Si8C5Ge3 (space group Cm)
functional: PET-OMat-S (machine-learned potential)
bulk modulus: 128 GPa

B4 magnesium selenide
functional: PET-OMAD-S (machine-learned potential)
volume: 26.1 Å³ per atom

orthorhombic TaPt$_{2}$Si$_{3}$ (space group Pmc2$_{1}$, No. 26)
functional: DFT-PBEsol
volume: 15.1 Å³ per atom

tetragonal MnAu$_{2}$ (space group I4/mmm, No. 139), +2.4% biaxial strain in the (001) plane
functional: optB86b-vdW
density of states within about 0.2 eV of the Fermi level: 0.355 states/eV per atom
mean Fermi velocity: 7.415 10⁵ m/s
spin polarisation near the Fermi level: -11.04 %
largest spin moment on one atom: 3.806 μB
energy relative to the unstrained cell: 7.393 meV/atom
mean in-plane stress, positive in tension: 3.165 GPa
expt.: unstrained MnAu2 (CaC2 type, I4/mmm): ordered moment 3 μB (for Mn)

hexagonal AlBNP (space group P$\bar{6}$m2, No. 187), +0.75% biaxial strain in the (0001) plane
functional: PBE+D3(BJ)
calculated band gap: 0.53 eV

skutterudite iridium triphosphide (space group Im$\bar{3}$, No. 204)
functional: HSEsol
calculated smallest direct gap: 1.070 eV

rhombohedral ordered Ta$_{0.5}$Nb$_{0.5}$C (space group R$\bar{3}$m, No. 166)
functional: DFT-PBE
lowest optical phonon at the zone centre (negative if imaginary): 94.34 cm⁻¹

monoclinic ordered Ge$_{0.9375}$Si$_{0.0625}$ (space group Pm, No. 6), at 1 GPa
functional: revTPSS
remark: doubtful: the gap is so narrow that the bands may be crossed or inverted
calculated smallest direct gap: 0.091 eV